Simulation summary

[r2SCAN] SrIrIn4 (space group No. 51): unit-cell parameter a = 8.688 Å, cell length b = 4.364 Å, cell length c = 7.686 Å, D_calc = 8.422 g/cm³, mean NN distance = 2.838 Å, average distance between Sr and its 13 nearest neighbours = 3.528 Å
[r2SCAN] dicobalt boride (Co2B) (space group No. 140), Ta_Co, 1 out of 16: unit-cell parameter a = 5.005 Å, cell length c = 4.266 Å, ⟨d⟩ from the doped site to its 15 NNs = 2.530 Å, change in cell volume per atom = 3.525 %
[r2SCAN] Mg3Y3PtSi2 (space group No. 157): unit-cell parameter a = 7.238 Å, cell length c = 4.240 Å
[r2SCAN] WRh3 (space group No. 59): unit-cell parameter a = 4.320 Å, cell length b = 5.474 Å, cell length c = 4.761 Å, D_calc = 14.53 g/cm³, mean NN distance = 2.670 Å, shortest interatomic distance = 2.667 Å
[r2SCAN] Ti2PtPdGa2 (space group No. 187) (remark: doubtful: the k-mesh, or the interpolation on it, may be too coarse): unit-cell parameter a = 4.397 Å, cell length c = 5.421 Å
[r2SCAN] Ca2Zn3GaGe4 (space group No. 21), Bi_Ge (site 1 of 3), 1 out of 12: unit-cell parameter a = 6.280 Å, cell length b = 6.238 Å, cell length c = 10.33 Å, ⟨d⟩ from the doped site to its 4 NNs = 2.798 Å, change in cell volume per atom = 3.209 %
[HSE06] CsRb2LaF6 (space group No. 12): unit-cell parameter a = 12.10 Å, cell length b = 7.085 Å, cell length c = 6.979 Å, D_calc = 3.720 g/cm³, mean NN distance = 2.477 Å, conventional unit cell angle β = 123.8 degrees
[r2SCAN] Rb2Cu2ZrS4 (space group P-1): unit-cell parameter a = 3.834 Å, cell length b = 7.269 Å, cell length c = 7.735 Å
[r2SCAN] Cs2CaF4 (space group No. 139), Rb_Cs, 1 out of 10: unit-cell parameter a = 4.482 Å, cell length c = 14.80 Å, ⟨d⟩ from the doped site to its 9 NNs = 3.067 Å, change in cell volume per atom = -0.816 %
[r2SCAN] Mg3Nb6O11 (space group P-3m1), Sc substituting for Mg (4-fold site), 1 in 6: unit-cell parameter a = 6.061 Å, cell length c = 7.485 Å, ⟨d⟩ from the doped site to its 4 NNs = 1.992 Å, change in cell volume per atom = 0.631 %
[r2SCAN] Cd2HgSeTe2 (space group P3m1), Cl substituting for Se (site 1 of 2), 1 in 6: unit-cell parameter a = 4.597 Å, cell length c = 22.00 Å, ⟨d⟩ from the doped site to its 4 NNs = 2.912 Å, change in cell volume per atom = 1.234 %
[r2SCAN] CoPt2Al4 (space group No. 166): unit-cell parameter a = 4.169 Å, cell length c = 20.31 Å
[r2SCAN] Sr2PbO4-type dicadmium stannate, Tl_Cd, 1 out of 8: unit-cell parameter a = 5.615 Å, cell length b = 10.02 Å, cell length c = 3.212 Å, ⟨d⟩ from the doped site to its 6 NNs = 2.403 Å, change in cell volume per atom = 1.794 %
[HSE06] magnesium aluminium oxide (MgAl2O4) (space group No. 141), Cd_Mg, 1 out of 4: unit-cell parameter a = 5.766 Å, cell length c = 8.169 Å, ⟨d⟩ from the doped site to its 4 NNs = 2.078 Å, change in cell volume per atom = 3.018 %
[r2SCAN] Ba3SrNb2O9 (space group P-3m1), Re substituting for Nb, 25% Re: unit-cell parameter a = 5.948 Å, cell length c = 7.567 Å, ⟨d⟩ from the doped site to its 3 NNs = 1.893 Å, change in cell volume per atom = -1.371 %
[r2SCAN] rhombohedral BiFeO3 (space group R3c), As substituting for Fe, 1 in 8: unit-cell parameter a = 5.599 Å, cell length c = 14.23 Å, ⟨d⟩ from the doped site to its 6 NNs = 2.179 Å, change in cell volume per atom = 3.410 %
[r2SCAN] Ba2Ga3Sn (space group No. 25): unit-cell parameter a = 4.504 Å, cell length b = 5.173 Å, cell length c = 7.819 Å
[r2SCAN] MgSnPAs (space group No. 24): unit-cell parameter a = 5.955 Å, cell length b = 6.027 Å, cell length c = 11.72 Å
[r2SCAN] Sc2Rh5CuB2 (space group No. 127), Ga_B, 1 out of 8: unit-cell parameter a = 9.211 Å, cell length c = 3.120 Å, ⟨d⟩ from the doped site to its 6 NNs = 2.397 Å, change in cell volume per atom = 2.277 %
[HSE06] arsenopyrite-type iridium dinitride, Nb_Ir, 6.25% Nb-doped: unit-cell parameter a = 4.819 Å, cell length b = 4.886 Å, cell length c = 4.851 Å, ⟨d⟩ from the doped site to its 6 NNs = 2.118 Å, change in cell volume per atom = 0.908 %
[r2SCAN] Ca3NbN3 (space group No. 63), O_N (6-fold site), 1 out of 12: unit-cell parameter a = 8.677 Å, cell length b = 10.67 Å, cell length c = 5.147 Å, mean distance between the dopant and the closest atom = 2.019 Å, change in cell volume per atom = -0.286 %
[HSE06] Sr8Zn6SF27 (space group No. 174): unit-cell parameter a = 6.887 Å, cell length c = 14.49 Å
[r2SCAN] BiO2 (space group Pnna), Sn substituting for Bi (site 1 of 2), 1 in 16: unit-cell parameter a = 5.751 Å, cell length b = 11.97 Å, cell length c = 5.133 Å, ⟨d⟩ from the doped site to its 6 NNs = 2.146 Å, change in cell volume per atom = -1.265 %
[r²SCAN+rVV10] HfMoSn2Se8 (space group No. 12): unit-cell parameter a = 12.10 Å, cell length b = 7.428 Å, cell length c = 8.979 Å, D_calc = 6.307 g/cm³, mean NN distance = 2.630 Å, conventional unit cell angle β = 131.7 degrees